Calculated properties

| formula | space group | case | functional | remark | result |
|---|---|---|---|---|---|
| rutile RuO$_2$ | - | F$_{O}$ center, 1/16 substitution | DFT (PBEsol) | - | ΔE$_{sub}$ -0.33 eV |
| chalcopyrite BeSiN2 | I-42d | neutral N interstitial, 32-atom cell | DFT (r2SCAN) | - | calculated largest energy gap near the Fermi level 1.720 eV; calculated HOMO-LUMO gap 1.720 eV |
| ordered Sc$_{0.5}$Al$_{0.5}$N | P3m1 | - | revPBE | - | calculated E$_g$^dir 3.339 eV |
| ordered ZnSe$_{0.5}$S$_{0.5}$ | P-4m2 | - | LDA (VWN) | doubtful: it includes the strain energy of another functional's geometry | energy relative to the composition-weighted average of ZnS and ZnSe in their F-43m forms 9.992 meV per atom |